Simulation summary

When a Zn atom (bonded to 4 O; 3.01 Å from the defect) at an O vacancy holding two H (charge 0; as one H on metal and a hydroxyl; the missing O was bonded to 3 In; nearest metals In at 2.0 Å, In at 2.1 Å, In at 2.3 Å, Zn at 3.0 Å and Zn at 3.2 Å) in amorphous InGaZnO4 is calculated with LAK on r2SCAN geometries (remark: such values missed their lab check; a learned potential made the glass; it may ionize in a larger cell; includes a lasting rearrangement of the glass), the ⁶⁷Zn NMR quadrupolar coupling parameter C_Q is 30.0 MHz.